DFT results

| Compound | Case | Method | Remark | Average distance between the defect P atom and 4 neighboring O atoms [Å] |
|---|---|---|---|---|
| hafnon (HfSiO₄) | complex formed by a P dopant on a Si site and a Si vacancy, charge state -3, C1 symmetry | RPBE at r2SCAN's lattice | the structure may be metastable in r2SCAN | 1.544 |